Computed values

## Ga2Al2NSb3 (space group Cm)
HSE06 hybrid DFT results
mean density of states in a window of roughly ±0.2 eV centred on EF: 0.086 states/eV per atom

## BaLaAg2Sb2 (space group P-3m1), on the lattice of BaLaPd2Sb2
WC results
mean density of states in a window of roughly ±0.2 eV centred on EF: 0.562 states/eV per atom

## V5Zr (space group Cmmm)
GGA-PBEsol results
mean density of states in a window of roughly ±0.2 eV centred on EF: 1.732 states/eV per atom
G_VRH: 19.90 GPa
VRH Young's modulus: 57.32 GPa
polarization-averaged intraband plasma energy: 5.167 eV
orientationally averaged ρλ figure of merit: 5.793 10⁻¹⁶ Ω m²
Poisson's ratio (Hill): 0.440

## Ag5Hf (space group P4/mmm), -1% biaxial strain in the (001) plane
r2SCAN meta-GGA results
mean density of states in a window of roughly ±0.2 eV centred on EF: 0.503 states/eV per atom
E_strained − E_unstrained: 1.074 meV per atom
average of the two in-plane principal stresses (tension taken as positive): -1.016 GPa

## PdBaO3 (space group Pm-3m)
DFT-LDA results
mean density of states in a window of roughly ±0.2 eV centred on EF: 1.040 states/eV per atom
relative total energy (P63mc phase taken as zero): 125.5 meV per atom

## Nb3W2Mo (space group P2/m), +0.75% uniaxial strain along [001]
r2SCAN meta-GGA results
mean density of states in a window of roughly ±0.2 eV centred on EF: 0.621 states/eV per atom
E_strained − E_unstrained: 0.638 meV per atom
stress along the uniaxial loading direction (positive for tension): 1.569 GPa

## Sn2Cu (space group Fm-3m)
LDA+SOC results
remark: doubtful
mean density of states in a window of roughly ±0.2 eV centred on EF: 0.463 states/eV per atom
Fermi-surface average of vF: 10.34 10⁵ m/s

## Mo3Co3Al2 (space group R32), at 4 GPa
DFT-LDA results
mean density of states in a window of roughly ±0.2 eV centred on EF: 0.872 states/eV per atom

## ZrS (space group P4/nmm), +2% biaxial strain in the (001) plane, other dimensions held
GGA-PBEsol results
remark: doubtful
mean density of states in a window of roughly ±0.2 eV centred on EF: 0.665 states/eV per atom
Fermi-surface average of vF: 5.280 10⁵ m/s

## Al2Mo3W3 (space group R32)
SCAN results
mean density of states in a window of roughly ±0.2 eV centred on EF: 0.428 states/eV per atom

## AlMo4TiC2 (space group P-6m2), on the lattice of TiNb4AlC2
r²SCAN+SOC results
mean density of states in a window of roughly ±0.2 eV centred on EF: 0.655 states/eV per atom

## Al2CuRu (space group Cmmm)
r2SCAN meta-GGA results
mean density of states in a window of roughly ±0.2 eV centred on EF: 0.355 states/eV per atom

## WN (space group P6_3mc)
HSE06 hybrid DFT results
mean density of states in a window of roughly ±0.2 eV centred on EF: 0.595 states/eV per atom
Fermi-surface average of vF: 3.950 10⁵ m/s

## Hf3ScO2S2 (space group P3m1)
optB86b-vdW results
mean density of states in a window of roughly ±0.2 eV centred on EF: 0.586 states/eV per atom

## PtCoBaP2 (space group I-4m2)
PBEsol+SOC results
mean density of states in a window of roughly ±0.2 eV centred on EF: 0.770 states/eV per atom
max. atomic spin moment ms: 0.892 μB
magnitude of the largest atomic orbital magnetic moment: 0.020 μB

## ZnNiLa2Si2 (space group Pmm2)
HISS results
mean density of states in a window of roughly ±0.2 eV centred on EF: 0.425 states/eV per atom

## Zn2TiGe (space group P4/mmm)
SCAN+rVV10 results
mean density of states in a window of roughly ±0.2 eV centred on EF: 0.290 states/eV per atom
Fermi-surface average of vF: 6.664 10⁵ m/s

## Ba2N2H (space group C2/c), -2% biaxial strain in the (001) plane
HSE06 hybrid DFT results
mean density of states in a window of roughly ±0.2 eV centred on EF: 0.131 states/eV per atom

## BiNbZr (space group I4/mmm)
r²SCAN+SOC results
mean density of states in a window of roughly ±0.2 eV centred on EF: 0.549 states/eV per atom

## ThCr2Si2-type Rh2BaAs2
HISS results
mean density of states in a window of roughly ±0.2 eV centred on EF: 0.382 states/eV per atom

## PdRuYSi2 (space group I-4m2)
HSE06 hybrid DFT results
mean density of states in a window of roughly ±0.2 eV centred on EF: 0.334 states/eV per atom

## NiRh2AlC (space group P4/mmm)
GGA-PBEsol results
mean density of states in a window of roughly ±0.2 eV centred on EF: 0.676 states/eV per atom
G_VRH: 68.76 GPa
VRH Young's modulus: 188.5 GPa
c11: 424.7 GPa
c12: 174.6 GPa
c13: 155.1 GPa

## V2HfS3Se3 (space group P3m1), on the lattice of HfSn2S3Se3
PBEsol+SOC results
mean density of states in a window of roughly ±0.2 eV centred on EF: 0.758 states/eV per atom
max. atomic spin moment ms: 1.394 μB
magnitude of the largest atomic orbital magnetic moment: 0.033 μB

## Sc2TeSe (space group P-6m2), +4.5% uniaxial strain along [0001]
GGA-PBEsol results
mean density of states in a window of roughly ±0.2 eV centred on EF: 0.861 states/eV per atom
Fermi-surface average of vF: 2.944 10⁵ m/s
polarization-averaged intraband plasma energy: 3.241 eV
in-plane Drude plasma frequency: 3.159 eV
c-axis Drude plasma frequency: 3.401 eV
orientationally averaged ρλ figure of merit: 16.29 10⁻¹⁶ Ω m²